Calculated properties

Compound  Symmetry  System  Method  Remark  Highest phonon wavenumber at q = 0 (without LO–TO splitting) [cm-1]
Al3SbAs2  P3m1  +6.75% shear strain between [11-20] and [1-100]  DFT (LDA)  without LO-TO splitting  375
ruthenium monoaluminide (RuAl)  P-6m2  -  DFT-PBEsol  without LO-TO splitting  394